Co7Fe in P-6m2, (11-20) face, 3.7 Å thick film / HISS / net magnetic moment 2.14 μB/atom
IrV9 in C2/m, (1 0 0) face, 18.0 Å thick film / MACE-MPA-0 (machine-learned potential) / surface energy 3.06 J/m2
La2NiPtO6 in P21/c, neutral O vacancy (site 3 of 3), 40-atom cell / r2SCAN / theoretical widest gap near the Fermi level 1.132 eV / theoretical gap between filled and empty levels 1.132 eV
Pd5Zr3 in P4/mmm / BEEF-vdW (remark: doubtful: it includes the strain energy of another functional's geometry) / formation energy -0.70 eV/atom